CoRu$_{3}$Si$_{4}$ (Pm), same cell size and shape as CoNi$_{3}$Si$_{4}$ by DFT-PBE -> calculated bandgap 0.00 eV
ordered Ge$_{0.3}$Si$_{0.7}$ (Imm2) by HSE06@PBE -> calculated bandgap 0.99 eV; vs measured: Ge0.3Si0.7 (alloy, amorphous): optical gap 1.5 eV (film, hydrogenated (a-SiGe:H), Tauc plot)
K$_{2}$TlScBr$_{6}$ (Fm$\bar{3}$m) by DFT-PBEsol -> calculated bandgap 2.70 eV
Sc$_{2}$O$_{2}$Se (I4/mmm) by GW (G0W0 from PBE) -> calculated bandgap 2.34 eV
CuGaSiO4 (I212121), at 3 GPa by DFT (LDA) -> calculated bandgap 0.64 eV
Hf$_{6}$O (P$\bar{3}$1c), (0001) plane strained biaxially by -1% by DFT-r2SCAN -> calculated bandgap 0.00 eV
In2AlP3 (P3m1) by DFT-HSE06 -> calculated bandgap 1.89 eV
NiPdGeSi (Pm), (100) plane strained biaxially by +1% by DFT-PBEsol -> calculated bandgap 0.00 eV
orthorhombic LaCrO3, at the lattice parameters of YCrO3 by DFT-r2SCAN -> calculated bandgap 1.60 eV; vs measured: unstrained LaCrO3 (Pnma): band gap 3.21 eV (powder)
TiNbN$_{2}$ (P4/mmm), +2% uniaxial strain parallel to [100] by DFT-r2SCAN -> calculated bandgap 0.00 eV
WTe$_{2}$, 2D slab by PBE0@PBE -> calculated bandgap 2.04 eV
vesignieite BaH$_{2}$Cu$_{3}$V$_{2}$O$_{10}$ (C2/m), +2% (010) biaxial strain, out-of-plane dimension fixed by DFT-PBE -> calculated bandgap 0.00 eV
Sn$_{4}$O$_{7}$Te (Pmm2), same cell size and shape as Zr$_{4}$O$_{7}$Te by DFT-r2SCAN -> calculated bandgap 0.00 eV
Ti$_{2}$GeO (Cmmm) by DFT-PBEsol -> calculated bandgap 0.00 eV
Sr2GaAl2Ge (Pmm2), +1.5% biaxial strain in the (100) plane by PW91 -> calculated bandgap 0.00 eV
B2 TiRu, (001) plane strained biaxially by -1.6% by DFT-PBEsol -> calculated bandgap 0.00 eV; vs measured: unstrained TiRu (B2, Pm-3m): band gap 0 eV (a metal, no gap)